Task: estimate the HSE06 ΔSCF on r²SCAN geometries result for the metal atom (of those within 4 Å) whose 1s level changes most at an O vacancy (charge +2) in amorphous mixed oxide of indium, gallium and zinc in the atomic proportions 1:3:6 (remark: not checked against measurements; a learned potential made the glass; some sites aren't minima in HSE06; some sites include a lasting rearrangement of the glass).
Answer: Zn 2p XPS BE shift variability between sites where the probed atom is Zn (1 SD, n = 24) 0.43 eV